{"formula": "bare monoclinic-phase HfO2 (-111) substrate", "case": "surface O atom (bonded to 2 Hf, and to Si of the adsorbate; 0.1 Å above the adsorbate-free surface's top heavy atom) beside reacted SiH3Cl (split into SiH3 (on O) and Cl (on Hf)), adsorbate coverage of 0.76 per nm²", "xc": "r2SCAN+rVV10", "remark": "other products may be lower", "shortest O–Hf bond length [Å]": 2.18, "longest O-Hf bond distance [Å]": 2.19, "O–Si bond length to the adsorbate [Å]": 1.64}